Au5Ge2Bi2 (space group C2/m) by r2SCAN → interband ε2 (3 eV) 12, interband ε2 (5 eV) 5.2
potassium platinum phosphide K3PtP2 (space group C2/c, #15) by r2SCAN+rVV10 → absorption of a small sphere in water (400 to 700 nm) 8.4 μm²/μm³, absorption of a small sphere in water (700 to 1350 nm) 4.6 μm²/μm³